Computed values

| formula | symmetry | system | functional | remark | shear strain (engineering) at peak stress [%] |
|---|---|---|---|---|---|
| Os | P63/mmc | in shear on (0001) along [1-100], other stresses relaxed | r²SCAN | not checked against measurements | 12.2 |
| palladium silicide PdSi | No. 62 | MnP structure with b < a < c, sheared on the (010) plane in the [100] direction, remaining stresses relaxed to zero | r²SCAN | not checked against measurements | 21 |
| molybdenum silicide Mo₃Si | No. 223 | Cr₃Si-type phase, under pure shear stress on (011) along [100] | RPBE | not checked against measurements; in r2SCAN an instability sets in before the peak | 28 |
| indium antimonide InSb | No. 216 | under (111)[-1-12] shear, all other stress components relaxed | RPBE | not checked against measurements | 28 |
| tin sulfide SnS₂ | No. 164 | 1T, (0001)[-1100] shear deformation, relaxed-stress conditions for all other components | rev-vdW-DF2 | not checked against measurements; the indices depend on the axes' setting, which may be turned 180° about c from the usual one | 12.2 |
| titanium oxide TiO₂ | No. 136 | rutile-type structure, shear on (110) along [001], other stresses relaxed | PBEsol | not checked against measurements; in r2SCAN an instability sets in before the peak | 24.5 |